Calculated properties

Crystal & Case & Method & Remark & Initial-state In 1s binding-energy shift (relative to its element's mean in the defect-free film) [eV] & Initial-state In 1s binding-energy shift (relative to the same atom without the defect) [eV] \\
\hline
amorphous InGaZnO4 of low density (4.75 g/cm³) & In atom (neighbours O at 2.05, 2.10 and 2.18 Å; H at 1.70 Å; nearest metal Zn at 2.99 Å; 1.7 Å from the defect) at an O vacancy holding two H (charge 0; as two H on metals; the missing O was bonded to 2 In and 1 Ga; nearest metals Ga at 1.9 Å, In at 2.3 Å, In at 2.3 Å, In at 3.5 Å and Zn at 4.0 Å) & r²SCAN & not checked against measurements; a learned potential made the glass; with the core hole its sign may differ & 0.09 & 0.00 \\